Computed values

Calculations on a shorted capacitor of polar (Pca21) ZrO2 (111) between Ag(111) electrodes (6 cation planes thick, fcc Ag strained to fit the film, abrupt single-domain model, polarization counted from cubic fluorite) with PBEsol on r2SCAN+rVV10 geometries (remark: the same calculation in r2SCAN+rVV10 missed its lab check; the electrode is strained by up to 6.2%; includes any change in the interface's bonding) yield a change in the electron barrier on polarization switching (pointing away from the electrode minus toward it) of 0.47 eV. Calculations on a wurtzite Al0.67Sc0.33N(0001) capacitor with short-circuited Mo(110) electrodes (8 cation planes thick, ordered alloy with zigzag chains of the rarer cation, bcc Mo strained to fit the film, single domain, with Mg in place of all the outermost cations at its top interface, at the top electrode) with spin-polarized r2SCAN+rVV10 on geometries relaxed without spin (remark: the same calculation in r2SCAN+rVV10 missed its lab check; an interface reacted; includes any change in the interface's bonding) yield a change in the electron barrier on polarization switching (pointing away from the electrode minus toward it) of 0.63 eV. With r2SCAN+rVV10, we obtain for a shorted capacitor of wurtzite Al0.67Sc0.33N (0001) on Mo(110) and under Ti-ended TiN(111) (8 cation planes thick, ordered alloy with zigzag chains of the rarer cation, bcc Mo and rock-salt TiN strained to fit the film, abrupt single-domain model, at the top electrode) (remark: this method missed its lab check; the top electrode is strained by up to 5.6%; includes any change in the interface's bonding) a change in the electron barrier on polarization switching (pointing away from the electrode minus toward it) of -1.11 eV and an effective screening length of -0.044 Å. Calculations on a ferroelectric o-phase (Pca21) HfO2 (111) layer between two grounded Ru (0001) contacts (6 cation planes thick, hcp Ru strained to fit the film, abrupt single-domain model, polarization counted from cubic fluorite, with 1 O removed for each outermost cation at its top interface, at the top electrode) with RPBE on r2SCAN+rVV10 geometries (remark: the same calculation in r2SCAN+rVV10 missed its lab check; includes any change in the interface's bonding) yield a change in the electron barrier on polarization switching (pointing away from the electrode minus toward it) of 0.25 eV. Calculations on a slab of Pca2_1 HfO2(001) in contact on both sides with the Si face of short-circuited WSi2(001) electrodes (8 cation planes thick, tetragonal WSi2 strained to fit the film, abrupt single-domain model, polarization counted from cubic fluorite) with RPBE on r2SCAN+rVV10 geometries (remark: the same calculation in r2SCAN+rVV10 missed its lab check; includes any change in the interface's bonding) yield a change in the electron barrier on polarization switching (pointing away from the electrode minus toward it) of -0.95 eV. With LDA on r2SCAN+rVV10 geometries, we obtain for a zero-bias junction of FE Hf0.5Zr0.5O2(001) (Pca2_1) with Ti-terminated TiN(111) on both sides (8 cation planes thick, ordered alloy, rock-salt TiN strained to fit the film, abrupt single-domain model, polarization counted from cubic fluorite, with 1/2 N added for each outermost cation at its top interface, at the bottom electrode) (remark: the same calculation in r2SCAN+rVV10 missed its lab check; a band edge is near the Fermi level in r2SCAN+rVV10, so carriers may spill into the film; electrons in the film probably pin an interface's barrier; includes any change in the interface's bonding) a change in the electron barrier on polarization switching (pointing away from the electrode minus toward it) of 0.41 eV. Calculations on a ferroelectric o-phase (Pca21) Hf0.5Zr0.5O2 (001) layer between two grounded Mo (110) contacts (8 cation planes thick, ordered alloy, bcc Mo strained to fit the film, abrupt single-domain model, polarization counted from cubic fluorite, with Hf in place of all the outermost cations at its top interface, at the top electrode) with TASK on r2SCAN+rVV10 geometries (remark: the same calculation in r2SCAN+rVV10 missed its lab check; includes any change in the interface's bonding) yield a change in the electron barrier on polarization switching (pointing away from the electrode minus toward it) of 0.03 eV. Calculations on a shorted capacitor of wurtzite GaN (0001) between MoO2-ended SrMoO3(001) electrodes (8 cation planes thick, cubic perovskite SrMoO3 strained to fit the film, abrupt single-domain model) with PBEsol on r2SCAN+rVV10 geometries (remark: the same calculation in r2SCAN+rVV10 missed its lab check; a band edge is near the Fermi level in r2SCAN+rVV10, so carriers may spill into the film; includes any change in the interface's bonding) yield a change in the electron barrier on polarization switching (pointing away from the electrode minus toward it) of 1.08 eV.